According to r2SCAN, Ti substituting for Si at the (103)[010] symmetric tilt grain boundary in C11b WSi2 (most stable site, one solute atom per 1.00 nm²) has a nearest Si neighbor distance of the Ti solute of 2.58 Å, a nearest W neighbor distance of the Ti solute of 2.68 Å, a Bader partial charge of the Ti impurity atom of 1.27 e and a Voronoi cell volume of the Ti solute of 14.1 Å3.